Computed values

We ran r²SCAN on the La-Pt-Zn-Cd compound La3Pt4ZnCd3 (space group Cm) and found that its mean distance from Zn to its 10 nearest neighbours is 3.001 Å and its mean distance from Cd to its 10 nearest neighbours is 3.077 Å.
We ran GGA-PBEsol on the Eu-Zn-In compound EuZnIn (space group Imm2) and found that its mean distance from Zn to its 10 nearest neighbours is 3.113 Å.